According to DD-PBE0 on HSE06 geometries, a Sc-for-Hf substitution in monoclinic hafnium oxide (charge +1, spin 1, about C1 symmetry, nucleus: O with 3 Hf at 2.04 to 2.21 Å, 2.64 Å from the atom with the most spin) (remark: a lower, rearranged state exists) has an isotropic ¹⁷O hyperfine coupling a of -7.39 MHz, an axial ¹⁷O hyperfine coupling b (A∥ = a + 2b) of -6.80 MHz, a quadrupole coupling eQVzz/h of ¹⁷O of -1.71 MHz and a net spin on the atom (in its Voronoi cell) of 0.082 electrons.